{"formula": "ordered Ga0.25Al0.75P", "sg": "P-43m", "case": "substitutional Mg impurity at the Al site, ordered alloy", "xc": "r²SCAN", "remark": "this charge state isn't settled", "shortest Mg–P bond length, q = 0 [angstrom]": 2.46, "Mg dopant offset from the lattice site at q = 0 [angstrom]": 0.02}